## AuCr2S4 (Fd-3m, no. 227)
r2SCAN results
plasma frequency: 2.21 eV
rms Fermi velocity: 3.04 ×10⁵ m/s
resistivity times mean free path: 33.8 ×10⁻¹⁶ Ω m²
spin polarisation of current: 23 %

## Sc2MgPt4Al (P4/mmm)
r2SCAN results
plasma frequency: 6.14 eV
rms Fermi velocity: 8.27 ×10⁵ m/s
resistivity times mean free path: 11.1 ×10⁻¹⁶ Ω m²
lowest plasma frequency: 2.25 eV
highest plasma frequency: 7.35 eV
resistivity times mean free path along best axis: 7.89 ×10⁻¹⁶ Ω m²

## Sc3TaN4 (Cmmm, no. 65)
r2SCAN results
plasma frequency: 5.62 eV
rms Fermi velocity: 7.76 ×10⁵ m/s
resistivity times mean free path: 12.6 ×10⁻¹⁶ Ω m²
lowest plasma frequency: 5.22 eV
highest plasma frequency: 5.83 eV
resistivity times mean free path along best axis: 11.9 ×10⁻¹⁶ Ω m²

## Sc2Pd9Pt (P4/mmm, no. 123)
r2SCAN results
plasma frequency: 3.70 eV
rms Fermi velocity: 3.51 ×10⁵ m/s
resistivity times mean free path: 15.6 ×10⁻¹⁶ Ω m²
lowest plasma frequency: 2.40 eV
highest plasma frequency: 4.20 eV
resistivity times mean free path along best axis: 12.8 ×10⁻¹⁶ Ω m²

## Hf2Fe3Ir (R-3m, no. 166)
r2SCAN results
plasma frequency: 3.67 eV
rms Fermi velocity: 3.80 ×10⁵ m/s
resistivity times mean free path: 14.6 ×10⁻¹⁶ Ω m²
lowest plasma frequency: 3.65 eV
highest plasma frequency: 3.68 eV
resistivity times mean free path along best axis: 14.1 ×10⁻¹⁶ Ω m²

## rocksalt DyP
r2SCAN results
plasma frequency: 2.04 eV
rms Fermi velocity: 6.66 ×10⁵ m/s
resistivity times mean free path: 81.0 ×10⁻¹⁶ Ω m²

## ZrMn2 (R-3m)
r2SCAN results
plasma frequency: 3.27 eV
rms Fermi velocity: 2.92 ×10⁵ m/s
resistivity times mean free path: 14.5 ×10⁻¹⁶ Ω m²
lowest plasma frequency: 3.27 eV
highest plasma frequency: 3.28 eV
resistivity times mean free path along best axis: 14.3 ×10⁻¹⁶ Ω m²

## SrMg3In9 (C2/m, no. 12)
r2SCAN results
plasma frequency: 5.83 eV
rms Fermi velocity: 9.14 ×10⁵ m/s
resistivity times mean free path: 14.0 ×10⁻¹⁶ Ω m²
lowest plasma frequency: 5.51 eV
highest plasma frequency: 6.27 eV
resistivity times mean free path along best axis: 12.5 ×10⁻¹⁶ Ω m²

## SrV2SbO8 (C2/m, no. 12)
r2SCAN+U results
plasma frequency: 1.44 eV
rms Fermi velocity: 2.35 ×10⁵ m/s
resistivity times mean free path: 55.9 ×10⁻¹⁶ Ω m²
lowest plasma frequency: 0.48 eV
highest plasma frequency: 2.30 eV
resistivity times mean free path along best axis: 22.0 ×10⁻¹⁶ Ω m²

## LaAg2SnSe4 (P2/m, no. 10)
r2SCAN+rVV10 results
plasma frequency: 3.06 eV
rms Fermi velocity: 7.02 ×10⁵ m/s
resistivity times mean free path: 38.1 ×10⁻¹⁶ Ω m²
lowest plasma frequency: 2.54 eV
highest plasma frequency: 3.52 eV
resistivity times mean free path along best axis: 29.8 ×10⁻¹⁶ Ω m²

## LaNiHf2N4 (Cmcm)
r2SCAN results
plasma frequency: 2.02 eV
rms Fermi velocity: 2.88 ×10⁵ m/s
resistivity times mean free path: 37.3 ×10⁻¹⁶ Ω m²
lowest plasma frequency: 1.17 eV
highest plasma frequency: 2.41 eV
resistivity times mean free path along best axis: 26.2 ×10⁻¹⁶ Ω m²

## V6FeRh (Cmmm, no. 65)
r2SCAN results
plasma frequency: 4.43 eV
rms Fermi velocity: 3.82 ×10⁵ m/s
resistivity times mean free path: 10.7 ×10⁻¹⁶ Ω m²
lowest plasma frequency: 4.32 eV
highest plasma frequency: 4.57 eV
resistivity times mean free path along best axis: 9.85 ×10⁻¹⁶ Ω m²

## Sc2TlP (R-3m)
r2SCAN results
plasma frequency: 3.91 eV
rms Fermi velocity: 4.91 ×10⁵ m/s
resistivity times mean free path: 16.9 ×10⁻¹⁶ Ω m²
lowest plasma frequency: 2.99 eV
highest plasma frequency: 4.30 eV
resistivity times mean free path along best axis: 14.8 ×10⁻¹⁶ Ω m²

## Mg2NiIn (P63/mmc)
r2SCAN results
plasma frequency: 5.08 eV
rms Fermi velocity: 7.05 ×10⁵ m/s
resistivity times mean free path: 14.1 ×10⁻¹⁶ Ω m²
lowest plasma frequency: 3.71 eV
highest plasma frequency: 5.64 eV
resistivity times mean free path along best axis: 12.0 ×10⁻¹⁶ Ω m²

## CaY3Ir (P21/m, no. 11)
r2SCAN results
plasma frequency: 1.92 eV
rms Fermi velocity: 2.30 ×10⁵ m/s
resistivity times mean free path: 34.3 ×10⁻¹⁶ Ω m²
lowest plasma frequency: 1.48 eV
highest plasma frequency: 2.24 eV
resistivity times mean free path along best axis: 25.7 ×10⁻¹⁶ Ω m²

## CaFeTa2N4 (Cmcm)
r2SCAN results
plasma frequency: 1.57 eV
rms Fermi velocity: 3.38 ×10⁵ m/s
resistivity times mean free path: 77.0 ×10⁻¹⁶ Ω m²
lowest plasma frequency: 0.83 eV
highest plasma frequency: 2.35 eV
resistivity times mean free path along best axis: 38.7 ×10⁻¹⁶ Ω m²

## Ca3Au4Sb2 (C2/m, no. 12)
r2SCAN results
plasma frequency: 3.43 eV
rms Fermi velocity: 7.01 ×10⁵ m/s
resistivity times mean free path: 31.1 ×10⁻¹⁶ Ω m²
lowest plasma frequency: 0.85 eV
highest plasma frequency: 4.46 eV
resistivity times mean free path along best axis: 19.2 ×10⁻¹⁶ Ω m²

## ScAgAuAl (F-43m, no. 216)
r2SCAN results
plasma frequency: 5.07 eV
rms Fermi velocity: 6.96 ×10⁵ m/s
resistivity times mean free path: 13.7 ×10⁻¹⁶ Ω m²

## Cr4TiTe8 (P-3m1, no. 164)
r2SCAN+rVV10 results
plasma frequency: 1.74 eV
rms Fermi velocity: 3.85 ×10⁵ m/s
resistivity times mean free path: 66.0 ×10⁻¹⁶ Ω m²
lowest plasma frequency: 1.61 eV
highest plasma frequency: 1.98 eV
resistivity times mean free path along best axis: 53.2 ×10⁻¹⁶ Ω m²

## MgNiGe2 (P4/nmm, no. 129)
r2SCAN results
plasma frequency: 5.86 eV
rms Fermi velocity: 8.29 ×10⁵ m/s
resistivity times mean free path: 12.2 ×10⁻¹⁶ Ω m²
lowest plasma frequency: 2.83 eV
highest plasma frequency: 6.89 eV
resistivity times mean free path along best axis: 8.91 ×10⁻¹⁶ Ω m²

## Ba2MgAlSi2 (Ibam)
r2SCAN results
plasma frequency: 2.25 eV
rms Fermi velocity: 2.94 ×10⁵ m/s
resistivity times mean free path: 33.5 ×10⁻¹⁶ Ω m²
lowest plasma frequency: 1.82 eV
highest plasma frequency: 2.44 eV
resistivity times mean free path along best axis: 28.3 ×10⁻¹⁶ Ω m²

## Ba2MgPd4Ga3 (P-4m2, no. 115)
r2SCAN results
plasma frequency: 4.52 eV
rms Fermi velocity: 5.96 ×10⁵ m/s
resistivity times mean free path: 14.9 ×10⁻¹⁶ Ω m²
lowest plasma frequency: 3.87 eV
highest plasma frequency: 4.81 eV
resistivity times mean free path along best axis: 12.8 ×10⁻¹⁶ Ω m²

## Na2RhP2 (P4/mbm)
r2SCAN results
plasma frequency: 3.55 eV
rms Fermi velocity: 6.04 ×10⁵ m/s
resistivity times mean free path: 24.0 ×10⁻¹⁶ Ω m²
lowest plasma frequency: 2.32 eV
highest plasma frequency: 4.03 eV
resistivity times mean free path along best axis: 19.0 ×10⁻¹⁶ Ω m²

## La2Ir4Ga3Sb (P-4m2)
r2SCAN results
plasma frequency: 3.46 eV
rms Fermi velocity: 4.56 ×10⁵ m/s
resistivity times mean free path: 20.8 ×10⁻¹⁶ Ω m²
lowest plasma frequency: 1.95 eV
highest plasma frequency: 4.01 eV
resistivity times mean free path along best axis: 15.9 ×10⁻¹⁶ Ω m²